Simulation summary

[rev-vdW-DF2] SiH2Br on Si-terminated tetragonal WSi2(112): nearest-neighbor distance from adsorbate Si to surface Si = 2.35 Å, length of the longest Si-H bond within the adsorbed species = 1.50 Å, adsorbate Si–Br bond length = 2.26 Å
[rev-vdW-DF2] SiHCl2 adsorbate on the Si termination of TiSi2(111) (C54 structure) with an existing chlorine adlayer of 10.3 atoms nm⁻², 1.36 nm² cell (remark: the surface itself rearranges; the layer rearranges into a higher form than its reference, and a lower one may exist; an adsorbed state may be short-lived; the layer has a lower arrangement that the search missed; may include a further rebuilding of the surface): nearest-neighbor distance from adsorbate Si to surface Si = 2.42 Å, length of the longest Cl-Si bond within the adsorbed species = 2.07 Å, adsorbate Si–H bond length = 1.48 Å
[rev-vdW-DF2] SiH3SiH2SiH2 on Si-precovered (16.1 nm⁻²), Si-terminated CoSi2(111), 1.12 nm² cell: nearest-neighbor distance from adsorbate Si to surface Si = 2.36 Å, length of the longest Si-H bond within the adsorbed species = 1.50 Å, maximum Si-Si bond length within the adsorbate = 2.36 Å
[rev-vdW-DF2] Si3H8 adsorbate on NbSi2(10-12), Si-terminated (remark: some starts fell apart, so it may be short-lived): nearest-neighbor distance from adsorbate Si to surface Si = 2.52 Å, nearest-neighbour Si_ads–Nb_surf distance = 2.66 Å, nearest-neighbour H_ads–Nb_surf distance = 1.89 Å, length of the longest Si-H bond within the adsorbed species = 1.73 Å, maximum Si-Si bond length within the adsorbate = 2.47 Å
[rev-vdW-DF2] SiCl(ads) on (Ni,Si)-terminated NiSi(111) with Cl preadsorbed at 3.5 nm⁻², 1.16 nm² cell: nearest-neighbor distance from adsorbate Si to surface Si = 2.37 Å, nearest-neighbour Si_ads–Ni_surf distance = 2.40 Å, adsorbate Si–Cl bond length = 2.05 Å
[rev-vdW-DF2] Si2 adsorbate on TaSi2(10-12), Si-terminated (remark: the surface itself rearranges): nearest-neighbor distance from adsorbate Si to surface Si = 2.33 Å, nearest-neighbour Si_ads–Ta_surf distance = 2.56 Å, silicon–silicon bond length in the adsorbate = 2.33 Å
[rev-vdW-DF2] adsorbed cyclo-CH(SiH)CHCHCHCH on the Si-terminated (210) surface of TiSi (indexed with b < c < a): nearest-neighbor distance from adsorbate Si to surface Si = 2.34 Å, nearest-neighbour Si_ads–Ti_surf distance = 2.49 Å, nearest-neighbour H_ads–Ti_surf distance = 2.07 Å, adsorbate Si–H bond length = 1.60 Å, adsorbate Si–C bond length = 1.98 Å, maximum C-C bond length within the adsorbate = 1.49 Å
[rev-vdW-DF2] SiH3 adsorbed on (112)-oriented, Si-terminated tetragonal MoSi2 after prior adsorption of 7.3 O atoms/nm², 1.24 nm² cell (remark: the surface itself rearranges; the layer rearranges into a lower form than its reference; the layer has a lower arrangement that the search missed; may include a further rebuilding of the surface): nearest-neighbor distance from adsorbate Si to surface Si = 2.36 Å, length of the longest Si-H bond within the adsorbed species = 1.50 Å